3C-SiC [F-43m], Cu on Si's site, net spin 3 μB at charge 0 and 2 μB at charge -1 / DD-r²SCAN (remark: the spin is unsure) / acceptor ionization energy (0/-1) 1.52 eV / (0/-1) defect level below the bottom of the conduction band 1.08 eV